Calculated properties

When monoclinic chromium diphosphide (space group C2/m) is calculated with DFT (r2SCAN), the volume per atom is 13 A^3/atom.
We ran r2SCAN+rVV10 on monoclinic In8Sc7CaTe16 (space group C2/m) and found that its volume per atom is 30 A^3/atom.